DFT results

gallium silicide GaSi64 (No. 215), (111) surface, Ga-terminated, with 16 Si beneath and, on the other side, terminated by 16 Si, with Si beneath
functional: r2SCAN
average surface energy of the two slab faces: 1.46 J m⁻²
directionally averaged mean tensile surface stress f: 0.7 N/m

lithium erbium germanide LiErGe (No. 189), (11-21) surface, Li-terminated, with Ge beneath and, on the other side, terminated by 2 Ge, with 2 Er beneath
functional: r2SCAN
average surface energy of the two slab faces: 1.22 J m⁻²
directionally averaged mean tensile surface stress f: 0.0 N/m

Zr5C3As2 (0001) (No. 166), Zr-terminated, with C beneath and, on the other side, As-terminated, with Zr and C beneath
functional: r2SCAN
average surface energy of the two slab faces: 2.29 J m⁻²
directionally averaged mean tensile surface stress f: 3.9 N/m

Al7BN8 (Cm), (010) surface, ending in N over Al4N2 and, on the other side, ending in Al3BN4 over N
functional: r2SCAN
average surface energy of the two slab faces: 2.16 J m⁻²
position of filled surface states above the valence band edge: 0.24 eV
bulk CBM minus lowest unoccupied surface-state energy: 0.75 eV
directionally averaged mean tensile surface stress f: -0.7 N/m